1. Cu<sub>2</sub>CdHfSe<sub>4</sub> (space group P1, no. 1): DFT (r2SCAN) hole effective mass (harmonic mean over directions) 0.493 m₀, energy relative to the I-42m ordering 71.57 meV per atom
2. Ga<sub>4</sub>Al<sub>4</sub>AsPSb<sub>6</sub> (space group Cm, no. 8): DFT (PBEsol) density of states within about 0.4 eV of the Fermi energy 0.062 states/eV per atom
3. MoVPt<sub>2</sub>Te<sub>8</sub> (space group P2, no. 3): DFT (PBEsol) (remark: doubtful) total magnetic moment per atom 0.05 μ_B/atom
4. GaBiSe<sub>4</sub> (space group Cmmm, no. 65): WC ΔH<sub>f</sub> -0.03 eV/atom